Formula  Symmetry  Case  Theory  Result
NpPd2Ge2(100) surface  I4/mmm  8.2 Å slab  PBEsol+SOC  surface formation energy 1.5 J/m2
RhPd3Ge4  Pm  neutral Ge vacancy (V_Ge) (site 2 of 4), cell size N_atoms = 32  PBEsol  density of electronic states g(E) within roughly 0.4 eV on either side of the Fermi level 0.349 states/eV per atom
Ga5AlP2As4  Cm  -  PET-OMat-S (machine-learned potential)  bulk elastic modulus 65 GPa
In3GaPAs3  P3m1  -  r²SCAN  unit cell dimension a 4.196 angstrom; c lattice constant 13.83 angstrom